With r2SCAN+rVV10, we obtain for RbNpSe2 (R-3m) an average QTAIM charge of Rb of 0.79 e, an average QTAIM charge of Np of 1.80 e and an average QTAIM charge of Se of -1.29 e. With r2SCAN, we obtain for BaY2CuO5 (Pnma) an electron effective mass along the b axis of 9.8 m₀ and an electron effective mass along the a axis of 18 m₀. Calculations on V3RuRh6 (P21/m) with r2SCAN yield a net magnetization of 0.16 μB/atom. With r2SCAN+U shifted to the HSE06 gap, we obtain for FeScO3 (P63cm) a refractive index extrapolated to infinite wavelength of 2.14, an ε∞ of 4.60, a n(589 nm) of 2.23, a long-wavelength refractive-index anisotropy of 0.066, a double refraction for 589 nm light of 0.091 and an Abbe number (νd) of 15. With r2SCAN, we obtain for MgHfZr2 (P4/mmm) a spectral width of the hyperbolic regime of 0.00 eV and a ⟨ε2^inter⟩ (800–2500 nm) of 39. With r2SCAN, we obtain for Ca2PdPt3Ge4 (P-4m2) a PDOS(EF) of calcium 3d orbitals per eV per atom of Ca of 0.34, a PDOS(EF) of palladium 4d orbitals per eV per atom of Pd of 0.33, a PDOS(EF) of platinum 5d orbitals per eV per atom of Pt of 0.32, a PDOS(EF) of germanium 4s orbitals per eV per atom of Ge of 0.051 and a PDOS(EF) of germanium 4p orbitals per eV per atom of Ge of 0.43. Calculations on Ce2AsON (P3m1) with r2SCAN shifted to the HSE06 gap yield an ordinary refractive index at 589 nm of 3.68 and a real part of the refractive index for E ∥ c at 589 nm of 3.82. Calculations on Ag4Mg2F9 (C2/c) with r2SCAN yield an average QTAIM charge of Ag of 0.91 e, an average QTAIM charge of Mg of 1.79 e and an average QTAIM charge of F of -0.80 e. Calculations on K2Li2SrF7 (C2/m) with r2SCAN yield a ΔE_hull of 39 meV atom⁻¹, a cohesive energy Ec of 4.15 eV per atom and a mass density of 3.30 g/cm^3. With r2SCAN, we obtain for PbTiO3 (C2/c) an elastic constant C44 of 32.8 GPa, an elastic constant C55 of 32.6 GPa, an elastic constant C66 of 25.0 GPa, an elastic constant C15 of -1.9 GPa, an elastic constant C25 of -10.8 GPa and an elastic constant C35 of 14.2 GPa. With r2SCAN+rVV10 shifted to the HSE06 gap, we obtain for urea phase I (CH4ON2) a photon energy at which the direct absorption coefficient reaches 1 μm⁻¹ of 7.03 eV, a calculated absorption onset energy minus bandgap of 0.38 eV, a photon energy at which the direct absorption coefficient reaches 10 μm⁻¹ of 7.38 eV, a direct-transition absorption coefficient α(589 nm) of 0.00 per μm and an ideal PCE at 0.5 μm absorber thickness (direct transitions only) of 0.0 %. With r2SCAN, we obtain for Ti2NiIr2AuAl2 (P-4m2) a bulk modulus B of 199 GPa. With HSE06, we obtain for TlTaSBr4 (C2) a calculated smallest valence-to-conduction band separation at the same k-point of 2.95 eV, a calculated Eg (with SOC) of 2.79 eV and a calculated spin-orbit-corrected direct band-gap energy of 2.88 eV. Calculations on BaNiSn2 (R-3m) with r2SCAN yield a modulus of rigidity (G) of 31.0 GPa, an E-modulus of 78.6 GPa, a Poisson ratio (ν) of 0.27, a mass density of 6.63 g/cm^3, an incompressibility K of 55.4 GPa and a universal elastic anisotropy index of 1.4. Calculations on CsRbBeF4 (P21/m) with r2SCAN yield an effective mass of conduction electrons along a direction inclined 32° to the reciprocal lattice vector a* of 0.47 m₀, an electron effective mass along the b axis of 0.51 m₀ and a me* (32° from [001]) of 0.59 m₀. Calculations on Sc2Ni17 (R-3m) with r2SCAN yield a saturation magnetic polarisation Js of 0.46 T and a spin polarisation at the Fermi level of -70 %.